First-principles data

When ordered SrZr0.5Ti0.5O3 in C2/m, No. 12 (-0.8% biaxial strain parallel to (001)) is calculated with r²SCAN+D3(BJ)-ATM (remark: without LO-TO splitting), the top zone-centre optical mode is 833 1/cm. When CuGaSnSe4 in I-4, No. 82 is calculated with DD-RSH-CAM, the calculated direct band gap is 1.656 eV. We ran r²SCAN+SOC on ordered Ta0.5Nb0.5P in Pmm2, No. 25 and found that its V/N is 15.8 A^3/atom. We ran r2SCAN meta-GGA on Mg2SeTe in I-42d (+1.5% biaxial strain in the (100) plane) (remark: without LO-TO splitting) and found that its top zone-centre optical mode is 305 1/cm. We ran LDA (VWN) on Ga2Zn in C2/m, No. 12 (remark: doubtful) and found that its average Fermi velocity is 13.20 10⁵ m/s. When Ir5RhSi4 in C2/m, No. 12 is calculated with MS-PBEl, the calculated bandgap energy is 0.00 eV. When Cu3AsTe2Se2 in C2, No. 5 is calculated with DFT (PBEsol), the lowest zone-center optical phonon frequency (negative if imaginary) is 56.48 1/cm. We ran r2SCAN meta-GGA on NbPd2Al in P4/mmm, No. 123 (at p = 8 GPa) and found that its cell length a is 2.826 Å, its lattice constant c is 7.268 Å, its volumetric mass density is 9.520 g/cm3, its average nearest-neighbour interatomic distance is 2.620 Å, its shortest Al–neighbor distance in the first coordination shell is 2.552 Å and its d_max from Al to its first coordination shell is 2.826 Å. When HfNb5 in Cmmm, No. 65 is calculated with mBEEF, the N(E) within ~0.2 eV of E_F is 1.484 states/eV per atom. When Rb2HgGeSe4 in I-42m is calculated with DFT (PBEsol) (remark: without LO-TO splitting), the top zone-centre optical mode is 264 1/cm. When PdZn5 in P2/m, No. 10 is calculated with r2SCAN meta-GGA, the cell length a is 3.857 Å, the b is 3.714 Å, the lattice constant c is 6.124 Å, the volumetric mass density is 8.640 g/cm3, the average nearest-neighbour interatomic distance is 2.676 Å and the avg. distance from Pd to its 12 NNs is 2.701 Å. When PbSbO2F in P21/m is calculated with rVV10 (remark: doubtful), the average electron effective mass is 0.88 m0. We ran DFT (PBEsol) on SrMg2H6 in P-31m, No. 162 (-1.5% biaxial strain parallel to (11-20)) and found that its lowest zone-center optical phonon frequency (negative if imaginary) is -29.04 1/cm. When GaAlSSe2 in Cc, No. 9 (-4.5% biaxial strain parallel to (001), zero out-of-plane strain) is calculated with PET-MAD-S 1.6 (machine-learned potential), the lowest zone-center optical phonon frequency (negative if imaginary) is 65.16 1/cm. We ran DFT (PBEsol) on YNi2In in R-3m, No. 166 and found that its lowest zone-center optical phonon frequency (negative if imaginary) is 97.66 1/cm. When GaAl2P2As in I-4m2 (+4.5% biaxial strain in the (001) plane) is calculated with HSE06 hybrid DFT, the calculated direct band gap is 1.780 eV. When Ge6Se2Te3S in C2, No. 5 (lattice parameters set to Sn6Se2Te3S values) is calculated with optB86b-vdW, the calculated direct band gap is 0.548 eV. We ran HSE06 hybrid DFT on MnNbPt2 in P4/mmm and found that its calculated bandgap energy is 0.00 eV. When ordered CaSe0.5Te0.5 in P-6m2, No. 187 is calculated with r2SCAN meta-GGA (remark: without LO-TO splitting), the top zone-centre optical mode is 221 1/cm. We ran r²SCAN+SOC on FrLiHgTeSe in C2221, No. 20 and found that its V/N is 32.4 A^3/atom. When TlLiCa3O4 in Cm, No. 8 is calculated with DD-r²SCANH+SOC, the calculated direct band gap is 4.280 eV. We ran PBEsol+D3 on LaAgOSe in P4/nmm, No. 129 (+2% [001] uniaxial strain) and found that its calculated bandgap energy is 1.36 eV. We ran DFT (PBEsol) on HfGeN2O in I4mm, No. 107 and found that its lowest zone-center optical phonon frequency (negative if imaginary) is 144.7 1/cm. We ran HSE06 hybrid DFT on TaV2C2 in R-3m, No. 166 (lattice parameters set to HfV2C2 values) and found that its lowest zone-center optical phonon frequency (negative if imaginary) is 149.6 1/cm.